Simulation summary

r2SCAN+U gives iron metagermanate (P1) an O₂ evolution overvoltage of 1.25 V, a ΔG_O* − ΔG_OH* of 2.48 eV and an OH adsorption free energy of 0.23 eV.